Simulation summary

Yb2PdPtSb2 (Pmn21), 2 + 2 superlattice by PBEsol → density of states within about 0.4 eV of the Fermi energy 5.443 states/eV per atom, G_VRH 36.91 GPa, Young's modulus E in the Hill approximation 97.58 GPa, VRH Poisson's ratio 0.322, polycrystalline P-wave velocity 3.625 km/s, speed of sound (shear waves, polycrystal) 1.858 km/s
CsRbAgCuTe₂ (P3m1), superlattice with 1/1 periodicity by LDA (VWN) → theoretical Eg 0.20 eV
La2ZrTiSiGe (P2221), 1 + 1 superlattice by PBEsol → mean atomic volume 23.1 Å³ per atom
TaNbGaC (Pm), 1 + 1 superlattice by r2SCAN → density of states within about 0.4 eV of the Fermi energy 0.320 states/eV per atom
tantalum aluminum silicide (Ta₄Al₃Si₃) (P2/c), superlattice with 2/2 periodicity by PBEsol → mean atomic volume 15.5 Å³ per atom
D0a Cu₃Ti by TM (remark: doubtful: it includes the strain energy of another functional's geometry) → E_f -0.08 eV per atom
silver scandium aluminum oxide (Ag₂ScAlO₄) (P2/c), superlattice with 2/2 periodicity by MACE-MPA-0 (machine-learned potential) → G_VRH 59.11 GPa, Young's modulus E in the Hill approximation 155.1 GPa, VRH Poisson's ratio 0.312, polycrystalline P-wave velocity 6.162 km/s, speed of sound (shear waves, polycrystal) 3.219 km/s, Debye temperature ΘD from the average sound velocity 458.4 K
PtGeO (Pca2₁) by PBEsol → electron effective mass 0.28 m0
Pt2Rh2CuAl3 (Pmm2), 2 + 2 superlattice by PBEsol+DMFT → theoretical Eg 0.00 eV
MnAsTe₂ (R3̄m), superlattice with 4/4 periodicity by PBEsol → E_f 0.07 eV per atom
ordered Zn₀.₅Cd₀.₅As₂ (P222₁), superlattice with 2/2 periodicity by HSE06 → theoretical Eg 0.98 eV
Mg-Co-Pt-In compound MgCoPtIn (P4/mmm), superlattice with 1/1 periodicity by PBEsol → density of states within about 0.4 eV of the Fermi energy 0.720 states/eV per atom